Computed values

Calculations on gaseous HfCl4(NH3) (name: amminetetrachlorohafnium) with ωB97X-D3(BJ) yield an energy of zero-point vibrations of 1.197 eV.